{"formula": "ordered Sr0.8Ca0.2Te", "sg": "I4/mmm", "xc": "r2SCAN shifted to the HSE06 gap+SOC", "calculated absorption threshold measured from the band-gap energy [eV]": 0.81, "absorption threshold for vertical transitions at α = 10 μm⁻¹ [eV]": 3.29, "direct absorption coefficient at 589 nm [per μm]": 0.00, "ideal solar cell efficiency η (thickness L = 0.5 μm, direct absorption) [%]": 4.1}